Simulation summary

C<sub>2</sub>I<sub>4</sub>O<sub>2</sub>Pt<sub>2</sub> (No. 15); r2SCAN+D3(BJ); unit-cell parameter a 10.66 Å; cell length b 8.958 Å; unit-cell edge length c 13.03 Å; ρ 5.486 g/cc; ⟨d<sub>NN</sub>⟩ 1.879 Å; conventional-cell β 111.8 deg
ordered InTe<sub>0.5</sub>Se<sub>0.5</sub> (No. 69), biaxially strained by -0.75% in the (010) plane; r2SCAN meta-GGA; unit-cell parameter a 6.996 Å; cell length b 11.79 Å; unit-cell edge length c 11.96 Å; ρ 5.877 g/cc; ⟨d<sub>NN</sub>⟩ 2.892 Å; minimum first-shell distance around Se 2.626 Å
GeTiSe<sub>3</sub> (No. 148), under 4.5 GPa; r2SCAN+D3(BJ); unit-cell parameter a 6.249 Å; unit-cell edge length c 18.32 Å; ρ 5.748 g/cc; ⟨d<sub>NN</sub>⟩ 2.399 Å; minimum first-shell distance around Ti 2.582 Å; longest Ti bond length in the first coordination shell 2.587 Å
SiH<sub>2</sub>Br<sub>2</sub> (No. 15), under 4 GPa; HSE06+D3; unit-cell parameter a 12.74 Å; cell length b 4.108 Å; unit-cell edge length c 14.42 Å; ρ 3.586 g/cc; ⟨d<sub>NN</sub>⟩ 1.757 Å; minimum first-shell distance around Br 2.202 Å
GeSc<sub>4</sub>Se<sub>7</sub> (No. 164), +0.75% uniaxial strain parallel to [11-20]; r2SCAN+rVV10; unit-cell parameter a 3.883 Å; unit-cell edge length c 22.00 Å; ρ 4.632 g/cc; ⟨d<sub>NN</sub>⟩ 2.671 Å; minimum first-shell distance around Se 2.603 Å; longest Se bond length in the first coordination shell 2.874 Å
LiTiPb<sub>2</sub>O<sub>6</sub> (No. 87); r2SCAN meta-GGA; unit-cell parameter a 5.640 Å; unit-cell edge length c 7.442 Å; ρ 7.928 g/cc; ⟨d<sub>NN</sub>⟩ 2.004 Å
ordered Si<sub>2.5</sub>Ge<sub>1.5</sub>C (No. 160); r2SCAN meta-GGA; unit-cell parameter a 3.579 Å; unit-cell edge length c 44.79 Å; ρ 3.833 g/cc; ⟨d<sub>NN</sub>⟩ 2.103 Å; minimum first-shell distance around C 1.902 Å; longest C bond length in the first coordination shell 2.139 Å
Ti<sub>2</sub>NbMoSe<sub>8</sub> (No. 8); rVV10; unit-cell parameter a 26.37 Å; cell length b 3.466 Å; unit-cell edge length c 6.067 Å; ρ 5.638 g/cc; ⟨d<sub>NN</sub>⟩ 2.595 Å; conventional-cell β 103.3 deg
MgZnPt<sub>3</sub>Si (No. 160); r2SCAN meta-GGA; unit-cell parameter a 5.423 Å; unit-cell edge length c 11.10 Å; ρ 12.39 g/cc; ⟨d<sub>NN</sub>⟩ 2.534 Å
GeSeTe (No. 11); rev-vdW-DF2; unit-cell parameter a 6.106 Å; cell length b 3.925 Å; unit-cell edge length c 6.981 Å; ρ 5.712 g/cc; ⟨d<sub>NN</sub>⟩ 2.682 Å; conventional-cell β 104.0 deg; vs lab value: GeSeTe (α): density = 5.6 g/cm³
Ag<sub>2</sub>Zn<sub>5</sub>Al (No. 139), starting from the I4/mmm structure; r2SCAN meta-GGA; unit-cell parameter a 5.546 Å; unit-cell edge length c 7.863 Å; ρ 7.823 g/cc; ⟨d<sub>NN</sub>⟩ 2.773 Å; shortest distance between silver and a neighbouring atom 2.773 Å
CrFe<sub>4</sub>Rh (No. 216); DFT (PBEsol) (remark: doubtful); unit-cell parameter a 6.509 Å; ρ 9.111 g/cc; ⟨d<sub>NN</sub>⟩ 2.430 Å; minimum first-shell distance around Cr 2.699 Å; longest Cr bond length in the first coordination shell 2.819 Å